DFT results

r2SCAN+U gives K$_4$Cu$_3$O$_5$B (space group Pnma) a magnetic moment of 0.00 μ_B/atom.
rev-vdW-DF2 gives Be$_2$CsSbF$_8$ (space group P-3) an average volume per atom of 16.7 A^3/atom.